Simulation summary

According to r²SCAN, Sr6CuN (#12) (using the Sr6AuN cell parameters) has a density of states within about 0.2 eV of the Fermi level of 0.713 states/eV per atom.

According to PBEsol+SOC, MgNi2Al (P63/mmc) has a density of states within about 0.2 eV of the Fermi level of 0.569 states/eV per atom.

According to r²SCAN, YCuGa5 (#123) has a density of states within about 0.2 eV of the Fermi level of 0.353 states/eV per atom.

At the HSE level, LaFeNiSi2 (I-4m2) shows a density of states within about 0.2 eV of the Fermi level of 0.271 states/eV per atom, a shear modulus (Hill average) of 95.85 GPa, a Young's modulus (Hill average) of 230.1 GPa, an elastic constant C11 of 271.8 GPa, an elastic constant C12 of 68.24 GPa and an elastic constant C13 of 87.73 GPa.

According to TPSS, MoRu3 (#25) has a density of states within about 0.2 eV of the Fermi level of 0.913 states/eV per atom and a mean Fermi velocity of 4.525 10⁵ m/s.

At the PBEsol+SOC level, Fe2Pt3Co (C2/m) shows a density of states within about 0.2 eV of the Fermi level of 0.866 states/eV per atom, a largest spin moment on one atom of 3.026 μB and a largest orbital moment on one atom, in size of 0.077 μB.

At the SCAN level, Pt2CuAl (#225) shows a density of states within about 0.2 eV of the Fermi level of 0.447 states/eV per atom, a mean Fermi velocity of 6.208 10⁵ m/s and an energy relative to the I4/mmm structure of 75.63 meV/atom.

At the r2SCAN+rVV10 level, Sr2N2Cl (#15) (-1% (001) biaxial strain) shows a density of states within about 0.2 eV of the Fermi level of 0.417 states/eV per atom, an energy relative to the unstrained cell of 1.240 meV/atom and a mean in-plane stress, positive in tension of -1.009 GPa.

According to HSE, V2AlC MAX phase (#194) (-1% (11-20) biaxial strain) has a density of states within about 0.2 eV of the Fermi level of 0.408 states/eV per atom, an energy relative to the unstrained cell of 3.135 meV/atom and a mean in-plane stress, positive in tension of -4.271 GPa.

According to SOGGA, Ta5Pt2 (I4/mmm) has a density of states within about 0.2 eV of the Fermi level of 0.843 states/eV per atom.

At the r²SCAN level, W2B (#140) shows a density of states within about 0.2 eV of the Fermi level of 0.535 states/eV per atom.

At the optB88-vdW level, Ti2PtPd (#65) shows a density of states within about 0.2 eV of the Fermi level of 1.165 states/eV per atom and a mean Fermi velocity of 3.632 10⁵ m/s.